First-principles data

[LDA] tetragonal ordered W0.5Mo0.5O3 (P4mm) (remark: doubtful: the gap is so narrow that the bands may be crossed or inverted): calculated electronic band gap = 0.02 eV